Simulation summary

| Compound | Space group | Case | Theory | Density of states within about 0.2 eV of the Fermi level [states/eV per atom] |
|---|---|---|---|---|
| PdNiGe2 | Pmn21 | (100) surface, 5.2 Å film | PBEsol | 0.431 |